DFT results

- Si, F(i)-Pt(Si) associate, charge 0, spin 1/2, about Cs symmetry, nucleus: Si with 4 Si at 2.34 to 2.37 Å, 4.02 Å from the atom with the most spin, mean of 2 alike: DFT-HSE06 (remark: sensitive to the k-mesh) Voronoi spin population of the atom 0.021 electrons, site-projected net spin of s character (PAW sphere) 0.002 electrons, p contribution to the site's PAW-sphere spin magnetisation 0.009 electrons